Computed values

[DFT (PBEsol)] SnTeSe, freestanding sheet (remark: doubtful): CBM depth below vacuum = 5.2 eV